Calculated properties

According to r²SCAN+U, CoNb3(PO4)6 (P1) has a nearest-neighbour bond length d(P–O) of 1.48 Å, a nearest-neighbour bond length d(Co–O) of 1.92 Å and a nearest-neighbour bond length d(Nb–O) of 1.94 Å. At the r2SCAN meta-GGA level, La5Co5Ga (Cmcm) shows a nearest-neighbour spacing d(Co–Co) of 2.37 Å, a nearest-neighbour bond length d(Co–Ga) of 2.51 Å and a nearest-neighbour bond length d(La–Co) of 2.74 Å. At the r²SCAN+rVV10 level, Cu2ZnNiTe4 (I-42m) shows a nearest-neighbour bond length d(Ni–Te) of 2.46 Å, a nearest-neighbour bond length d(Cu–Te) of 2.53 Å and a nearest-neighbour bond length d(Zn–Te) of 2.62 Å. At the r2SCAN meta-GGA level, Hf3N4 (Pnma, orthorhombic) shows a nearest-neighbour bond length d(Hf–N) of 2.08 Å. According to r²SCAN+rVV10, Ba2HgThS5 (Cmc21, orthorhombic) has a nearest-neighbour bond length d(Hg–S) of 2.44 Å, a nearest-neighbour bond length d(Th–S) of 2.71 Å and a nearest-neighbour bond length d(Ba–S) of 3.10 Å. According to r2SCAN meta-GGA, Sc3RhPdGa3Ge (P-6, hexagonal) has a nearest-neighbour bond length d(Pd–Ga) of 2.57 Å, a nearest-neighbour bond length d(Rh–Ga) of 2.57 Å, a nearest-neighbour bond length d(Ga–Ge) of 2.68 Å and a nearest-neighbour bond length d(Sc–Rh) of 2.81 Å. According to r2SCAN meta-GGA, Ru2FeGa (P4/mmm, tetragonal) has a nearest-neighbour bond length d(Ru–Fe) of 2.58 Å and a nearest-neighbour bond length d(Ru–Ga) of 2.59 Å. At the r²SCAN+rVV10 level, Fr3IF2 (Immm, orthorhombic) shows a nearest-neighbour bond length d(Fr–F) of 2.90 Å and a nearest-neighbour bond length d(Fr–I) of 3.97 Å.